Calculated properties

Within HSE06, Zn on Al's site next to Zr on Al's site in α-Al2O3 (R-3c) (charge -1, spin 1/2, about C1 symmetry, nucleus: Al with 6 O at 1.85 to 2.01 Å, 3.52 Å from the atom with the most spin) (remark: the isotropic part lacks core polarization) is found to have an aluminum-27 A-tensor principal value closest to zero of 21.8 MHz, an intermediate-magnitude principal value of the ²⁷Al hyperfine tensor of 22.1 MHz and an aluminum-27 A-tensor principal value with the largest magnitude of 26.0 MHz.